SiH3OH adsorbed on Mo(110); rev-vdW-DF2 (remark: some starts fell apart, so it may be short-lived); minimum adsorbate–surface Si–Mo distance 2.50 angstrom; minimum adsorbate–surface H–Mo distance 1.81 angstrom; O-H bond length of the adsorbed species 0.97 angstrom; O-Si bond length of the adsorbed species 1.65 angstrom; maximum Si–H bond distance in the adsorbate 1.77 angstrom
Ni grain boundary diffusion along the Σ9 (221)[1-10] symmetric tilt boundary in fcc Ag; RPBE (remark: the same calculation in r2SCAN missed its lab check); E_a along [1-10], with any defect formation energy included 0.64 eV; E_a along [11-4], with any defect formation energy included 0.95 eV
gaseous CF3CH=CHCF3⁺, doublet, cation of: (E)-1,1,1,4,4,4-hexafluoro-2-butene; ωB97X-D3(BJ); minimum bond length d_min(C–F) 1.323 angstrom; longest C–F bond distance 1.332 angstrom; shortest C–C bond distance 1.396 angstrom; largest bonded C–C distance 1.533 angstrom; C–H bond length 1.091 angstrom
gas-phase insertion reaction of SiH2 with AlH(CH3)2 giving AlH(SiH2CH3)(CH3); collision theory for hard spheres 5 Å across (remark: not checked against measurements; no saddle was found, and the real rate may be far lower; may be far slower at low pressure); log10 of an upper limit on the rate constant (cm³ molecule⁻¹ s⁻¹) at 100 °C in the high-pressure limit -9.3; log10 of an upper limit on the rate constant (cm³ molecule⁻¹ s⁻¹) at 200 °C in the high-pressure limit -9.3; log10 of an upper limit on the rate constant (cm³ molecule⁻¹ s⁻¹) at 300 °C in the high-pressure limit -9.2; log10 of an upper limit on the rate constant (cm³ molecule⁻¹ s⁻¹) at 400 °C in the high-pressure limit -9.2
alumina (Al2O3), recoiling O atom, corundum, PKA CN = 4 (Al), N = 190 atoms, T = 0 K, impulse ~3° off [10-10] and 39° off a PKA→ligand vector, impact parameter b = 0.2 Å for the O atom 2.9 Å ahead, one MD run with E_PKA = 56.3 eV; r2SCAN molecular dynamics; number of aluminum vacancies remaining 0.00; number of oxygen vacancies remaining 1; number of surviving interstitials, off-site atoms and antisites 2; number of same-species replacements 0.00; distance between the initial and final positions of the primary knock-on atom (PKA) 4.6 angstrom
a-SiO2 with OH coverage of 4.1 nm⁻², C atom (in C7H8OSi; bonded to 2 C and Si) of the adsorbed product of the step O-H* + O-SiPh(OMe)2* → (O)2SiPh(OMe)* + MeOH (earlier: SiPh(OMe)3 binds at O-H and loses OMe as MeOH), 0.69 nm⁻² coverage; HSE06 ΔSCF on r2SCAN+rVV10 geometries (remark: not checked against measurements; one small patch, and a learned potential made the glass; the surface is metastable, as it has a lower form; the product may have lower forms); core-level C 1s binding-energy shift (relative to C bonded to 2 C and Si in gaseous SiPh(OMe)3) 0.34 eV
NiSi (Pnma), Mg on Ni's site; r²SCAN (remark: not checked against measurements); formation energy above that of the most favorable Mg site, at the Ni-rich extreme where the formation energy of a native defect falls to zero 3.58 eV; formation energy above that of the most favorable Mg site, at the Si-rich extreme where the formation energy of a native defect falls to zero 0.00 eV; relative formation energy of Mg (most stable site = 0) at chemical potentials midway between the two limits 1.48 eV
rutile TiO2 with 2 Er for Ti and 1 O vacancy in 12 formula units, lowest arrangement found, stress-free, space group P1, the ideal rutile cell's axes a ≤ b, single domain at 0 K and fixed strain; DFT-LDA (remark: the same calculation in r2SCAN+rVV10 missed its lab check; the rutile cell can't hold a distortion that may lower it; functionals disagree on whether it's polar; the cell is polar, so this may be a frozen ferroelectric's response; undoped rutile TiO2 comes out much too soft); lowest eigenvalue of ε(0) 25.0; middle eigenvalue of ε_static 56.2; largest eigenvalue of the static dielectric tensor 84.5
Co adatom on free-standing 1L 1H-MoTe2 with one top-face Te atom exchanged for O; rev-vdW-DF2 on r2SCAN+rVV10 geometries (remark: the same calculation in r2SCAN+rVV10 missed its lab check); E_sheet + E_free atom − E_sheet+atom at the most stable site 3.28 eV; transition-state energy for penetration relative to the free atom -2.21 eV; energy relative to an adatom on the pristine sheet at its deepest site -0.92 eV; energy of the penetration transition state referenced to the adatom on the pristine sheet 0.15 eV
silicon vacancy close to the Si(001)/Si4O5N2 interface, distance to interface 2: 3.3 Å, within Si, site coordination: 4 Si, Fermi level: Si VBM, reference phase: Si; r²SCAN (remark: one site in one model; probably a metastable form; not converged with the cell's size; not checked against measurements); E^f (q = -1) 3.98 eV
one Mo atom on free-standing monolayer GaS with one S vacancy in the upper face, where it lands from above; r2SCAN+rVV10 (remark: this method missed its lab check); out-of-plane position relative to the sheet centre plane 2.74 angstrom
the gas-phase dissociation Ti(iPr)(OMe)3 → Ti(OMe)3 + iPr; B2GP-PLYP-D3(BJ)//ωB97X-D3(BJ) (remark: not checked against measurements); BDE at 0 K 2.21 eV
single Sr atom on unsupported graphene with a six-carbon hole (one ring) functionalized with H, one per rim atom on all 6 rim atoms; HSE06+rVV10 on r2SCAN+rVV10 geometries (remark: the same calculation in r2SCAN+rVV10 missed its lab check); E_sheet + E_free atom − E_sheet+atom at the most stable site 1.00 eV; transition-state energy for penetration relative to the free atom 0.95 eV; energy relative to an adatom on the pristine sheet at its deepest site 0.02 eV; energy of the penetration transition state referenced to the adatom on the pristine sheet 1.96 eV
bare Ru(0001), reaction SiH3(NiPr2) → SiH2(NiPr2)* + H* (SiH3(NiPr2) = (diisopropylamino)silane) at a full inhibitor layer of butanethiol (bound by BuSH → C4H9S* + ½ H2; 5.7 per nm²), less one molecule per cell,, 1.57 nm² cell; rev-vdW-DF2//r2SCAN+rVV10 (remark: not checked against measurements; the top may be a constrained point on the way into the layer); transition-state energy relative to the separated reactants 0.50 eV
h-boron nitride (P63/mmc), B_N, at the measured lattice, charge -2, atom: N with 3 B at 1.42 to 1.55 Å, 2.8 Å from the defect; r2SCAN ΔSCF (remark: such values missed their lab check); binding-energy shift of the N 1s photoemission peak from its position in the defect-free material -2.63 eV; initial-state component of the nitrogen 1s XPS chemical shift, referenced to the defect-free host -2.43 eV; screening contribution to the N 1s binding-energy shift with respect to the pristine crystal -0.20 eV
tantalum nitride (TaN) (P-6m2), free-standing 0.87 nm diameter [0001] nanowire, longitudinal transport at 300 K, one 16-atom Ta8N8 unit per period; PBEsol on rescaled r2SCAN geometries (remark: not checked against measurements); G_ball 6.45 G₀; ballistic conductance per unit area 0.844 ×10¹⁵ S/m²; ballistic G/A as a fraction of the bulk value 26.4; CRTA conductivity divided by the bulk value at identical τ 32.8; majority-spin fraction of the ballistic conductance 57 %
4H-SiC(0001):H (1 H per top Si), etch step (*C)SiH3 + H(g) → *CH + SiH3(g) (H• breaking the last Si-C back bond, from the C side; once the site has reacted with 2 H2), 0.98 nm² surface cell; HSE06-D3(BJ)//r2SCAN+rVV10 (remark: on the hexagonally stacked one of this polytype's two terraces); calculated band gap of the thin slab before the reaction step, including surface states 3.41 eV; HOMO level of the slab before the etch step (E_vac = 0) -6.41 eV; lowest unoccupied level of the slab relative to the vacuum level before reaction -2.99 eV
Ga2O3 in the amorphous phase, Ga atom (neighbours O at 1.86, 1.87, 1.88 and 1.90 Å; nearest metal Ga at 2.89 Å; 2.11 Å from the defect) at an O vacancy (charge +2; the missing O was bonded to 3 Ga; nearest metals Ga at 1.9 Å, Ga at 2.0 Å, Ga at 2.1 Å, Ga at 2.7 Å and Ga at 2.9 Å); LAK ΔSCF on r2SCAN geometries (remark: not checked against measurements; a learned potential made the glass; without the cell's charged background, about 0.2 eV higher per unit of positive charge); ΔBE(Ga 2p) relative to the Ga mean in the defect-free film 0.59 eV
diamond cubic silicon, Ru_i, charge -1, spin 1/2, about D2d symmetry, nucleus: Si with 4 Si at 2.35 to 2.36 Å, 4.51 Å from the atom with the most spin, mean of 8 alike; HSE (remark: the isotropic part lacks core polarization); smallest-magnitude principal value of the ²⁹Si hyperfine tensor -15.8 MHz; ²⁹Si principal hyperfine coupling constant (intermediate in magnitude) -16.6 MHz; silicon-29 hyperfine interaction along the principal axis of strongest coupling -20.4 MHz
clean (100) surface of TiN, reaction [C6H5S]* + Ru(EtCp)2 → EtCp* + [C6H5S]Ru(EtCp) (Ru(EtCp)2 = bis(ethylcyclopentadienyl)ruthenium) at a full inhibitor layer of benzenethiol (bound by PhSH → C6H5S* + ½ H2; 2.8 per nm²), surface cell area 1.78 nm², p = 10 Pa; transition-state theory on rev-vdW-DF2//r2SCAN+rVV10 (remark: not checked against measurements; from a constrained structure, not a true saddle; the constraint may raise the top; the products lie above the transition state; with estimated vibrations); k_B T² d ln k/dT for the reaction from the adsorbed state at 250 °C 2.69 eV; log10 of the rate constant from the adsorbed state in s⁻¹ at 250 °C -12.4; log10 of the reaction probability per impingement at T = 250 °C -25.9
gas-phase dissociative ionization e⁻ + GeH3(iPr) → GeH2(iPr) + H⁺ + 2 e⁻; r2SCAN-D4//ωB97X-D3(BJ) (remark: not checked against measurements); reaction threshold energy from thermochemistry at 0 K 17.08 eV
the third transition state in the aqueous cleavage of the Si-O bond of Si(OSiH3)2(OH)-OSiH3 (a cluster model of SiO2) by H2F3⁻, 3 further explicit waters, etchant at 1 mol/L, associative path; at this point: Si-O breaks; B3LYP-D4/C-PCM; length of the Si–O bond to the leaving group 2.163 angstrom; absolute value of the imaginary frequency 78 cm⁻¹
NbAs (I41md), free-standing 0.62 nm diameter [100] nanowire, 6 atoms per repeat, as Nb3As3; PBEsol on rescaled r2SCAN geometries (remark: not checked against measurements); energy per atom relative to the bulk crystal at 0 K 1.055 eV/atom; surface excess energy based on nominal area at 0 K 1.52 J/m²
zinc-blende SiGe, Re_Si, ordered alloy, total magnetic moment 2 μB for q = +1 and 1 μB for q = 0; HISS + one-dimensional multiphonon theory with HSE06 coupling (remark: other routes probably dominate; depends on where the coupling is taken; such values missed their lab check badly, and real capture can be far faster); direct nonradiative multiphonon hole capture cross section at T = 300 K, initial charge state 0 6.3e-21 cm²
H_O in low-density a-InGaZnO4 (5.53 g/cm³); HSE06 (relaxed in HSE06) (remark: a learned potential made the glass; not checked against measurements); lowest single-hop barrier, standard deviation over sites (q = +1, H moves among the metals) 0.84 eV; σ_sites of the minimum single-hop barrier for H moving from a metal to a hydroxyl, q = +1 0.23 eV
PH3/β-Si3N4(0001) with 6.0 NH2 and 6.0 NH per nm², non-dissociative adsorption, θ = 0.67 nm⁻²; ωB97M-V//r2SCAN+rVV10 (remark: not checked against measurements); binding energy to the surface (negative if bound) -0.26 eV
an O vacancy with added S near the interface of amorphous HfO2 on amorphous InGaZn4O7, 0.6 Å into the amorphous InGaZn4O7 from interface 1; HSE (remark: one site in one model; a metastable level; the glass itself may hold the carrier; includes a wider rearrangement of the stack; this method missed its lab check); E_t − E_v (+3/+2), a-InGaZn4O7 0.98 eV
gas-phase reaction As(NHtBu)3 → As(NH2)(NHtBu)2 + Me2C=CH2; r2SCAN-D4//PBE0-D3(BJ) (remark: not checked against measurements); reaction enthalpy at 298 K 66.8 kJ mol⁻¹
gas-phase dissociation GeCl2(SMe2)⁻ (in loosely held pieces) → GeCl2⁻ + Me2S; ωB97M-V//ωB97X-D3(BJ) (remark: not checked against measurements); ΔE_diss(0 K) 0.35 eV
wurtzite Al0.75Sc0.25N with substitutional Hf (8.33% of cations) and substitutional C (8.33% of anions), zero external stress, random alloy modelled by one Al32Sc12Hf4C4N44 SQS, no domain walls; HSE (remark: not checked against measurements); piezoelectric constant e33 2.60 C m⁻²; piezoelectric constant e31 -0.74 C m⁻²; piezoelectric constant e15 -0.21 C m⁻²; substrate-clamped piezoelectric coefficient (e31,f) -2.24 C m⁻²
amorphous In-Zn-O with In:Zn = 1:3, O atom (of a hydroxyl; neighbours Zn at 2.03 Å (which has 4 O), Zn at 2.04 Å (4 O), Zn at 2.09 Å (4 O); H at 1.003 Å; 1.0 Å from the defect) at interstitial H (charge +1; as a hydroxyl; nearest metals Zn at 2.3 Å, Zn at 2.4 Å, Zn at 2.4 Å, Zn at 2.6 Å and Zn at 2.6 Å), spectrum broadened by 1 eV, photon energies calibrated using the experimental ZnO peak; r2SCAN with a full core hole (remark: such values missed their lab check; a learned potential made the glass); onset energy of the oxygen K-edge NEXAFS spectrum at the 0.25 Mb level 533.67 eV; normalized first moment of the O K-edge XAS spectrum over 528–548 eV 539.49 eV; O K-edge XAS peak position (only peak) 539.1 eV
polar orthorhombic (Pca21) ZrO2 with Sc on 6.25% of the cation sites, compensating vacancies on 1.56% of the O sites and uncompensated vacancies on 1.56% of the O sites, stress-free, one quasi-random Zr30Sc2O62 cell, uniform polarization reversal through the tetragonal structure; DFT-LDA (remark: not checked against measurements); polarization switching barrier 33.5 meV per formula unit; energy difference between the reversed and initial states at fixed dopant positions 11.5 meV per formula unit; P_s along c (ΔP/2) 52.4 μC/cm²